Simulation summary

Mo(110), with half a layer of O in threefold hollows (2×1), surface Mo atom (bonded to H, O and 10 Mo; 1.2 Å below the adsorbate-free surface's top heavy atom) beside reacted B2H6 (split into B2H5 (on Mo and O) and H (on Mo)), coverage 0.89 per nm²; RPBE ΔSCF on r2SCAN+rVV10 geometries (remark: its lab check passed, but had no case like this; other products may be lower); core-level Mo 3d5/2 binding energy (from the Fermi level, calibrated to one measured line) 227.80 eV; core-level Mo 3d5/2 binding-energy shift (relative to the substrate's own line) -0.10 eV